At the collision theory for hard spheres 5 Å across level, the gas-phase oxidative addition Rh(EtCp)(CO) + SiH2Cl2 → Rh(SiH2Cl)(EtCp)Cl(CO) (remark: not checked against measurements; no saddle was found, and the real rate may be far lower; may be far slower at low pressure) shows an upper bound on log10(k∞/cm³ molecule⁻¹ s⁻¹) at 100 °C of -9.6, an upper bound on log10(k∞/cm³ molecule⁻¹ s⁻¹) at 200 °C of -9.5, an upper bound on log10(k∞/cm³ molecule⁻¹ s⁻¹) at 300 °C of -9.5 and an upper bound on log10(k∞/cm³ molecule⁻¹ s⁻¹) at 400 °C of -9.4. According to r2SCAN ΔSCF, amorphous InGaZnO_x (In/Ga/Zn molar ratio 1/1/2) (pristine, quenched model 7) (remark: such values missed their lab check; a learned potential made the glass) has a change in the average core-level separation Eb(O 1s) − Eb(In 3d) compared with the In₂O₃ crystal of 0.12 eV, a Δ[EB(O 1s) − EB(Ga 2p)] (mean binding energies, relative to crystalline β-Ga₂O₃) of -0.30 eV and a change in the average core-level separation Eb(O 1s) − Eb(Zn 2p) compared with the ZnO crystal of -0.34 eV. At the optB88-vdW//rev-vdW-DF2 level, Hf(NH2)(HF)F2 adsorbed on Hf/N-terminated HfN(100) (remark: the same calculation in rev-vdW-DF2 missed its lab check; some starts fell apart, so it may be short-lived) shows an energy of formation from Hf(s), HF(g), NH₃(g) and H₂(g) of -6.62 eV. At the optB88-vdW//rev-vdW-DF2 level, the reaction CoH(PF3)3* → Co(PF3)3* + H* on Co/Si-terminated CoSi2(110) (remark: this method puts whole depositions too far uphill) shows an energy change of the surface reaction, each species adsorbed on its own of -0.21 eV. According to r2SCAN with a full core hole, an O atom (neighbours Zn at 1.99 Å (which has 4 O), In at 2.11 Å (6 O), Zn at 2.16 Å (5 O), In at 2.20 Å (6 O)) in In-Zn-O in the amorphous phase (In:Zn at. ratio 1:3) (quenched structure 5 without defects, reorganized into a lower-energy form, spectrum broadened by 1 eV, energy scale aligned using the measured ZnO peak) (remark: not checked against measurements; a learned potential made the glass) has a σ_peak (O K-edge absorption, 1st of 4 peaks) of 1.06 Mb, a cross section at the 2nd of 4 maxima in the O K-edge NEXAFS of 0.77 Mb, an oxygen K-edge X-ray absorption cross section at peak 3 of 4 of 0.94 Mb and an O K-edge absorption cross section at the 4th of 4 peaks of 0.39 Mb. According to r2SCAN on r2SCAN+rVV10 geometries, intact adsorbed Zr(NEtMe)4 on SiO₂(101) (α-cristobalite, OSiMe3: 2.4 nm⁻², OH: 2.4 nm⁻²) (surface coverage 0.61 nm⁻²) (remark: one of several forms of this termination) has a vacuum level with the adsorbate relative to that of the adsorbate-free surface of 0.09 eV. According to HSE06 on r2SCAN+rVV10 geometries, ZrO₂ (polar orthorhombic Pca2₁) doped with Tm on 6.25% of the cation sublattice and charge-balanced by vacancies on 1.56% of O sites (zero stress, single Zr₃₀Tm₂O₆₃ SQS, lowest-energy unconstrained switching path found, 32 f.u. reversed) (remark: 4f levels left out) has a calculated energy band gap (at the transition state) of 5.28 eV. At the r2SCAN ΔSCF on r2SCAN+rVV10 geometries level, a surface Hf atom (bonded to 6 O, and to N of the adsorbate; 0.8 Å below the adsorbate-free surface's top heavy atom) beside the adsorbed product of the step SiH2(NEt2)2 → SiH2(NEt2)* + NEt2* on bare monoclinic HfO2(-111) (coverage 0.76 per nm²) (remark: its lab check passed, but had no case like this; its calibration, in a metal, may not carry over; the product may have lower forms; less sure for a transition metal in a compound) shows a Hf 4f7/2 binding energy (referenced to the vacuum level of the adsorbate-free surface, calibrated to one measured line) of 21.21 eV. According to rev-vdW-DF2, RuCl₂(CO)₂(a) → RuCl(CO)₂(a) + Cl(a) on RuAl(110)-Al/Ru (remark: this method missed its lab check) has a forward activation barrier from the adsorbed reactant of 0.26 eV. At the DFT-r2SCAN level, a Ga atom (with a share of the trapped electrons; neighbours O at 1.87, 1.99 and 2.07 Å; nearest metal In at 2.62 Å; 1.78 Å from the defect) at an O vacancy holding one H (charge -1; as H on metal; the missing O was bonded to 2 In and 1 Ga; nearest metals In at 1.6 Å, Ga at 1.8 Å, In at 2.5 Å, Ga at 3.1 Å and Ga at 3.3 Å) in In-Ga-O in the amorphous phase (In:Ga at. ratio 1:2) (remark: a learned potential made the glass; metals trap two of the electrons, and in HSE06 such forms are almost never as stable as charge +1) shows a number of s electrons gained within the atom's sphere on introducing the defect of 0.16. According to HSE06 on r2SCAN geometries, an O atom (bonded to 1 Ga and 3 Zn; 3.99 Å from the defect) at interstitial H (charge -1; as a hydroxyl; nearest metals Ga at 2.3 Å, Ga at 2.4 Å, Ga at 2.6 Å, Ga at 2.7 Å and Zn at 3.1 Å) in Ga-Zn-O in the amorphous phase (Ga:Zn at. ratio 5:1) (remark: such values missed their lab check; a learned potential made the glass; metals trap two of the electrons) has a ¹⁷O QCC (C_Q) of 2.42 MHz. According to r2SCAN on HSE06 geometries, cobalt at the titanium position (Co_Ti) in antiferrodistortive SrTiO₃ (charge -1, spin 2, about C1 symmetry, nucleus: Ti with 6 O at 1.87 to 2.06 Å, 3.88 Å from the atom with the most spin) (remark: the ground state is unsure; some of the distortion may be the host's own) has a site spin magnetisation (Voronoi-cell integration) of 0.015 electrons.